Computed values

According to LAK on r2SCAN geometries, Al-substituted 3C-SiC (F-43m) at a doping level of 1.8×10²¹ atoms/cm³ (3.7% of C lattice positions) (periodic array of neutral dopants, at the undoped r2SCAN lattice, no spin-orbit coupling) (remark: not checked against measurements; the valence band edge is ill-defined) has a calculated mean energy of the lowest minority-spin impurity band in the gap (above the valence band edge) of 0.93 eV, a calculated bottom of the lowest minority-spin impurity band in the gap (above the valence band edge) of 0.50 eV, a calculated top of the lowest minority-spin impurity band in the gap (above the valence band edge) of 1.94 eV, a filling of the lowest minority-spin impurity band in the gap of 95 %, a share on Al of the lowest minority-spin impurity band in the gap of 22 % and a share on Al's neighbors of the lowest minority-spin impurity band in the gap of 36 %.

According to LAK on r2SCAN geometries, 4H-SiC (P63mc) with In on 2.78% of the C sites (1.3×10²¹ cm⁻³) (periodic array of neutral dopants, site beside 4 Si (hexagonal), at the undoped r2SCAN lattice, site symmetry 3m, no spin-orbit coupling) (remark: not checked against measurements; another form is close in energy, and other methods may prefer it) has a calculated mean energy of the lowest minority-spin impurity band in the gap (above the valence band edge) of 1.38 eV, a calculated bottom of the lowest minority-spin impurity band in the gap (above the valence band edge) of 1.26 eV, a calculated top of the lowest minority-spin impurity band in the gap (above the valence band edge) of 1.44 eV, a filling of the lowest minority-spin impurity band in the gap of 100 %, a share on In of the lowest minority-spin impurity band in the gap of 32 % and a share on In's neighbors of the lowest minority-spin impurity band in the gap of 27 %.

According to TASK on r2SCAN geometries, In-substituted 3C-SiC (F-43m) at a doping level of 1.5×10²¹ atoms/cm³ (3.12% of C lattice positions) (periodic array of neutral dopants, at the undoped r2SCAN lattice, no spin-orbit coupling) (remark: not checked against measurements) has a calculated mean energy of the lowest minority-spin impurity band in the gap (above the valence band edge) of 1.70 eV, a calculated bottom of the lowest minority-spin impurity band in the gap (above the valence band edge) of 1.55 eV, a calculated top of the lowest minority-spin impurity band in the gap (above the valence band edge) of 2.03 eV, a filling of the lowest minority-spin impurity band in the gap of 98 %, a share on In of the lowest minority-spin impurity band in the gap of 31 % and a share on In's neighbors of the lowest minority-spin impurity band in the gap of 26 %.

According to TASK on r2SCAN geometries, 4H-SiC (P63mc) doped with indium to 3.0×10²¹ cm⁻³ (6.25% of the carbon sites) (periodic array of neutral dopants, site beside 4 Si (hexagonal), at the undoped r2SCAN lattice, site symmetry 3m, no spin-orbit coupling) (remark: not checked against measurements; another form is close in energy, and other methods may prefer it) has a calculated mean energy of the lowest minority-spin impurity band in the gap (above the valence band edge) of 0.40 eV, a calculated bottom of the lowest minority-spin impurity band in the gap (above the valence band edge) of -0.04 eV, a calculated top of the lowest minority-spin impurity band in the gap (above the valence band edge) of 0.77 eV, a filling of the lowest minority-spin impurity band in the gap of 100 %, a share on In of the lowest minority-spin impurity band in the gap of 18 % and a share on In's neighbors of the lowest minority-spin impurity band in the gap of 28 %.